[LAK] K2CuCoH6 (P-3m1), (11-20) surface, 11.1 Å film: ionization potential = 3.21 eV